First-principles data

According to PBEsol, ZnS (space group P63mc) (wurtzite structure, in tension along [0001], other stresses relaxed) has a true axial stress σt under 1% tensile strain of 1.28 GPa, a true axial stress σt under 2.5% tensile strain of 3.18 GPa, a true axial stress σt under 5% tensile strain of 6.20 GPa, a true axial stress σt under 7.5% tensile strain of 8.99 GPa, a true axial stress σt under 10% tensile strain of 11.4 GPa and a true axial stress σt under 12.5% tensile strain of 13.0 GPa.